Calculated properties

1. non-crystalline Al2O3 with 7.2 F atoms per square nanometre, top Al atom (originally bonded to 2 O and 2 F) carrying 2 py (py = pyridine), in-plane supercell area: 1.11 nm2: r2SCAN+rVV10 (remark: a state may be metastable; crowded by its periodic images; one patch of a glass that a learned potential made; the surface is metastable, as it has a lower form) Bader charge of the Al atom 2.58 e, total Bader charge of the ligands 0.09 e, outward displacement of the Al atom 0.19 Å, length of the Al atom's shortest bond to the surface 1.78 Å, number of the Al atom's remaining bonds to the surface 3